When the (11-20) surface plane of wurtzite magnesium telluride (P63mc) (d_slab = 4.6 Å) is calculated with DFT (LDA) (remark: doubtful: it includes the strain energy of another functional's geometry), the E_surf is 0.40 J m-2.
When a film with its surfaces parallel to the (0001) planes of ReFe3 intermetallic (~10 Å thick ({0001} of the parent hexagonal lattice), outermost Fe replaced by Ru) is calculated with DFT-PBE (remark: doubtful), the electronic density of states near the Fermi level (within about 0.2 eV) is 1.050 states/eV per atom.